Computed values

Crystal & Space group & System & Theory & Remark & Result \\
\hline
In3Al2As3P2 & Cm & - & DFT (PBEsol) & - & max. Γ phonon freq. (computed cell) 412.0 cm-1 \\
CsZnAgSe$_{2}$ & Cmme & - & DFT-LDA & - & E$_{f}$ -0.7 eV atom⁻¹ \\
calcium carbodiimide & R$\bar{3}$m & - & HSE06+BSE & - & binding energy E$_{bind}$ of the lowest momentum-direct exciton 0.769 eV; first bright exciton energy E$_{X}$ 4.555 eV; n at 589 nm including e–h interaction 1.936 \\
MgCu$_{2}$SnSSe$_{3}$ & Cm & - & DFT (PBEsol) & - & E$_{f}$ -0.5 eV atom⁻¹ \\
SrAgZnSi$_{2}$ & I$\bar{4}$m2 & - & HSE12s & - & calculated bandgap energy 0.0 eV \\
barium aluminum niobate & Fm$\bar{3}$m & - & HSEsol & - & calculated bandgap energy 4.6 eV \\
Ni8LiCu3 & P-3m1 & - & hybrid DFT (HSE06) & - & net magnetic moment μ 0.5 μB per atom \\
TaNbGe & Fmmm & -2% uniaxial strain along [001] & DFT (r2SCAN) & - & a-axis length 5.330 Å; b 8.772 Å; length of lattice vector c 8.598 Å; crystal density 11.45 g/cm3; mean nearest-neighbour distance 2.661 Å; distance from tantalum to the closest atom in its first coordination shell 2.677 Å \\
InGa$_{3}$BSb$_{5}$ & R3m & - & optPBE-vdW & doubtful: it includes the strain energy of another functional's geometry & E$_{f}$ 0.1 eV atom⁻¹ \\
CaCu$_{2}$SiSe$_{4}$ & I$\bar{4}$2m & - & DFT (r2SCAN) & - & E$_{f}$ -0.8 eV atom⁻¹ \\
CsTlCu$_{2}$Br$_{3}$Cl & P1 & +1.2% biaxial strain in the (001) plane & DFT (r2SCAN) & - & first-shell Cl bond distance (max.) 2.125 Å; lattice strain Δd/d$_{0}$ of the (001) planes -1.487 % \\
Rb$_{3}$Sc$_{3}$Te$_{4}$Se$_{2}$ & C2/m & - & DFT (r2SCAN) & doubtful & conduction-band effective mass 0.71 m0 \\
Bi$_{4}$SeTe$_{5}$ & R$\bar{3}$m & +1.6% uniaxial strain along [1-100], other dimensions held & hybrid DFT (HSE06) & - & calculated direct gap E$_{g}$,dir 0.670 eV \\
Ca$_{2}$La$_{4}$Pb$_{2}$ON & I4/mmm & - & DFT (PBEsol) & - & E$_{f}$ -1.3 eV atom⁻¹ \\
K$_{4}$InI$_{3}$Br$_{2}$ & C2/m & +2% uniaxial strain along [010] & DFT (r2SCAN) & - & mean high-frequency relative permittivity 3.170; polarization-averaged long-wavelength refractive index 1.780 \\
La$_{3}$Tl$_{3}$S$_{3}$TeSe$_{2}$ & Cm & +1.8% shear strain between [100] and [010] & DD-r2SCANH & - & calculated direct gap E$_{g}$,dir 2.837 eV \\
Mo2Ru & I4/mmm & on the lattice of Ta2Ru & DFT (PBEsol) & doubtful & ρ$_{0}$ × λ (∥ c) 6.870 10⁻¹⁶ Ω m² \\
Ca$_{4}$S$_{3}$Se & P4/mmm & - & hybrid DFT (HSE06) & - & calculated direct gap E$_{g}$,dir 3.264 eV \\
LiCd$_{2}$GaTe$_{4}$ & I$\bar{4}$2m & - & DFT (PBEsol) & doubtful & mean high-frequency relative permittivity 8.099; polarization-averaged long-wavelength refractive index 2.846 \\
Ti$_{2}$RuPtGa$_{2}$ & P$\bar{6}$m2 & - & DFT (r2SCAN) & - & phonon-limited basal-plane resistivity at 300 K 34.35 μΩ-cm; c-axis resistivity due to electron-phonon scattering at 300 K 28.81 μΩ-cm; electron-phonon coupling strength λ 0.575; electron mean free path λ (300 K) 3.981 nm \\
delafossite PdCoO2 & R-3m & -0.8% biaxial strain in the (10-10) plane & optB88-vdW & - & mean atomic volume 10 Å3/atom \\
HfTaMoRu & P4mm & - & DFT (PBEsol) & - & elastic Debye temperature θ$_{D}$ 329.1 K \\
La$_{2}$InCd & P4/mmm & - & hybrid DFT (HSE06) & - & calculated bandgap energy 0.0 eV \\
Sr2AuO2Cl & R-3m & - & DFT (PBEsol) & - & bulk modulus B 54 GPa \\